First-principles data

ZnTl₂F₄ in I4/mmm, (100) face, 10.3-Å-thick slab; HISS; theoretical band gap E_g 4.68 eV